Calculated properties

Within ωB97M-V/SMD//B3LYP-D4, hydrolytic cleavage of the gallium–nitrogen bond of the GaN model compound GaCl₂(H₂O)-NH₂ by H₃O⁺ in aqueous acid (hydrolytic pathway, 1 M etchant, 3 added explicit waters) (remark: this method missed its lab check; includes the metal's uptake of water; the metal may hold too few waters) is found to have a reactant complex (RC) electronic energy relative to infinitely separated reactants of -68.7 kJ/mol.